Computed values

| Crystal | Symmetry | Functional | Remark | Result | experiment |
|---|---|---|---|---|---|
| FeVO3 | R3c | r²SCAN+rVV10 | - | largest atomic moment 3.69 μB; magnetisation 0.71 T; size of the spin polarisation at Fermi level 100 %; lead of parallel spins over the best other order -226 meV per magnetic atom | FeVO3 (phase not stated): saturation moment per atom 0.03 μB (4.2 K, at 11 kG, weak net moment, vibrating coil magnetometer) |
| Fe2WTe4 | I-42m | r2SCAN | - | largest atomic moment 2.98 μB; magnetisation 0.00 T; lead of parallel spins over the best other order -42 meV per magnetic atom | - |
| chromium ferrite | Imma | r²SCAN+U | - | largest atomic moment 3.98 μB; magnetisation 0.31 T; lead of parallel spins over the best other order -76.5 meV per magnetic atom | Fe2CrO4 (spinel, Fd-3m): saturation moment per atom 0.343 μB |
| pyrochlore Sm2Ru2O7 | - | r2SCAN | 4f moments left out; the magnetic order is undecided | largest atomic moment 1.18 μB; magnetisation 0.00 T | - |
| MgZr5Cu2 | P4/mmm | r2SCAN | - | largest atomic moment 0.31 μB; magnetisation 0.07 T; size of the spin polarisation at Fermi level 1 %; lead of parallel spins over the best other order 10 meV per magnetic atom | - |
| CsMnSeS | Immm | r2SCAN | - | largest atomic moment 3.46 μB; magnetisation 0.00 T | - |
| MgAu2IrO4 | P2/m | r2SCAN | the magnetic order is undecided | largest atomic moment 0.32 μB; size of the spin polarisation at Fermi level 62 % | - |
| BaVTe3 | P63/mmc | PBE | - | largest atomic moment 1.58 μB; magnetisation 0.09 T; size of the spin polarisation at Fermi level 38 %; lead of parallel spins over the best other order 38 meV per magnetic atom | - |